| crystal | space group | method | remark | energy of mixing from Ag2Au and Pt2Au in the C2/c structure [meV/atom] |
|---|---|---|---|---|
| monoclinic AgPtAu | C2/c, monoclinic | optB88-vdW | doubtful: it includes the strain energy of another functional's geometry | -12.38 |
| monoclinic AgPt3Au2 | C2, monoclinic | optB88-vdW | doubtful: it includes the strain energy of another functional's geometry | -17.81 |